Computed values

We ran DFT-PBEsol on Cr$_2$InTe$_4$ [No. 141] and found that its DOS near E$_F$ (about ±0.4 eV) is 0.359 states/eV per atom, its DOS spin polarization near E$_F$ is 29.91 % and its largest local magnetic moment (spin contribution) is 3.221 μB.

When Sn$_3$PtS$_8$ [No. 166] is calculated with rev-vdW-DF2, the calculated band gap E$_g$ is 0.83 eV.

When the (100) surface of Co4Ni5 [I4/mmm] (14.7 Å film) is calculated with DFT-r2SCAN, the surface energy σ is 2.56 J/m².

We ran rVV10 on a (100) slab of Cd$_2$ZnSeTe$_2$ [No. 119] (4.4 Å thick layer) and found that its E$_{vac}$ − E$_{CBM}$ is 3.78 eV.

We ran DFT-r2SCAN on a (100) slab of Pd$_3$In$_2$Sb [No. 63] (12.2 Å thick layer) and found that its work function φ is 4.35 eV.

When the (110) surface of TiCu2Al [Fm-3m] (4.2 Å film) is calculated with DFT-HSE06, the work function φ is 4.16 eV.

We ran DFT-PBEsol on RuCo$_6$ [No. 148] and found that its cell volume per atom is 10.8 Å³ per atom.

When the (110) surface of Sc2In2GaN5 [C2/m] (12.1 Å film) is calculated with DFT-r2SCAN, the E$_{vac}$ − E$_{CBM}$ is 3.34 eV.

We ran DFT (LDA) on Ga3AlB4N8 [Pm] (remark: doubtful: it includes the strain energy of another functional's geometry) and found that its heat of formation is -1.03 eV atom⁻¹.

We ran MACE-MPA-0 (machine-learned potential) on the point defect Ni$_\text{Al}$ (site 1 of 3) in AgAl$_5$ [No. 164] (1 in every 20 substituted) and found that its energy of substitution is -0.61 eV.

We ran r²SCAN+rVV10 on a sheet of SnZnS2 [P63mc] (1 layer) (remark: doubtful) and found that its E$_{vac}$ − E$_{CBM}$ is 3.22 eV.

When Mg$_5$ZnGe$_3$O$_{12}$ [No. 1] is calculated with DFT-PBEsol, the largest normal-mode wavenumber at the simulation cell's Brillouin-zone center is 796.8 1/cm and the mixing enthalpy with respect to R$\bar{3}$ Zn$_2$GeO$_4$ and R$\bar{3}$ Mg$_2$GeO$_4$ is -1.142 meV/atom.